Computed values

Q: What does r²SCAN give for LiF [Fm-3m] (in tension along [110], other stresses relaxed) (remark: past the first instability in r2SCAN)?
A: The minimum Li–F distance at maximum stress among atoms that are neighbors in the unstrained crystal is 1.86 Å and the largest separation of initially neighbouring lithium and fluorine atoms at the highest stress reached is 2.27 Å.